{"formula": "Mg1 Ru1 Si1 Ti1", "sg": "F-43m", "xc": "DFT-r2SCAN", "D_calc [g/cm3]": 5.90, "signed distance to the hull of all other phases (positive above) [meV/atom]": 210, "atomization energy per atom [eV/atom]": 4.82}
{"formula": "PdCd", "sg": "P4/mmm", "xc": "DFT-r2SCAN", "D_calc [g/cm3]": 10.74, "signed distance to the hull of all other phases (positive above) [meV/atom]": -51, "atomization energy per atom [eV/atom]": 3.04, "DOS(EF) [per eV per atom]": 0.23}
{"formula": "N3 Nd1 W1", "sg": "Pna21", "xc": "DFT-r2SCAN", "D_calc [g/cm3]": 9.73, "signed distance to the hull of all other phases (positive above) [meV/atom]": -70}
{"formula": "O2 Sn1 Zn1", "sg": "Pnnm", "xc": "r2SCAN+rVV10", "D_calc [g/cm3]": 5.78, "signed distance to the hull of all other phases (positive above) [meV/atom]": 87, "atomization energy per atom [eV/atom]": 4.19}
{"formula": "Ag1 Cs5 Si3 Te9", "sg": "P213", "xc": "r2SCAN+rVV10", "D_calc [g/cm3]": 4.30, "signed distance to the hull of all other phases (positive above) [meV/atom]": 67, "atomization energy per atom [eV/atom]": 3.11}
{"formula": "Ag1 Au3 Rb3", "sg": "Cmcm", "xc": "r2SCAN+rVV10", "D_calc [g/cm3]": 7.34, "signed distance to the hull of all other phases (positive above) [meV/atom]": 65, "atomization energy per atom [eV/atom]": 2.58, "DOS(EF) [per eV per atom]": 0.23}
{"formula": "Au2 K1 Na1 O4", "sg": "C2/m", "xc": "DFT-r2SCAN", "D_calc [g/cm3]": 7.26, "signed distance to the hull of all other phases (positive above) [meV/atom]": 22, "atomization energy per atom [eV/atom]": 3.38}
{"formula": "Ni1 P2", "sg": "Pnnm", "experimental value": "Ni1 P2 (phase not stated): density 4.7 g/cm³ (synthesised at 65 kbar)", "xc": "DFT-r2SCAN", "D_calc [g/cm3]": 4.87, "signed distance to the hull of all other phases (positive above) [meV/atom]": -57, "atomization energy per atom [eV/atom]": 4.24, "DOS(EF) [per eV per atom]": 0.19}
{"formula": "Cl20 S30 Sn20 Te9", "sg": "P1", "case": "treated as non-magnetic", "xc": "r2SCAN+rVV10", "D_calc [g/cm3]": 3.85, "atomization energy per atom [eV/atom]": 3.31}
{"formula": "Cu2CoO2(BO3) ludwigite", "xc": "r2SCAN+U", "D_calc [g/cm3]": 5.54, "signed distance to the hull of all other phases (positive above) [meV/atom]": 38}
{"formula": "Ga3 In2 La3 O12", "sg": "Ia-3d", "xc": "DFT-r2SCAN", "D_calc [g/cm3]": 6.39, "signed distance to the hull of all other phases (positive above) [meV/atom]": -23, "atomization energy per atom [eV/atom]": 5.67}
{"formula": "Po2 Te3 Zr1", "sg": "Cmcm", "xc": "optB88-vdW", "D_calc [g/cm3]": 6.84, "signed distance to the hull of all other phases (positive above) [meV/atom]": 34, "DOS(EF) [per eV per atom]": 0.07}
{"formula": "MgAl2SiP4", "sg": "Pmc21", "xc": "DFT-r2SCAN", "D_calc [g/cm3]": 2.31, "atomization energy per atom [eV/atom]": 4.02}
{"formula": "Al1 Ir1 Mg1 S4", "sg": "Imma", "xc": "DFT-r2SCAN", "D_calc [g/cm3]": 4.81, "signed distance to the hull of all other phases (positive above) [meV/atom]": 80, "atomization energy per atom [eV/atom]": 4.50}
{"formula": "B1 KH", "experimental value": "density 1.47 g/cm³ (B1), cohesive energy 1.89 eV per atom", "xc": "DFT-r2SCAN", "D_calc [g/cm3]": 1.47, "signed distance to the hull of all other phases (positive above) [meV/atom]": -90, "atomization energy per atom [eV/atom]": 1.88}
{"formula": "As2 Cd1", "sg": "I4122", "experimental value": "density 5.88 g/cm³ (tetragonal)", "xc": "r2SCAN+rVV10", "D_calc [g/cm3]": 5.83, "signed distance to the hull of all other phases (positive above) [meV/atom]": -25, "atomization energy per atom [eV/atom]": 2.62}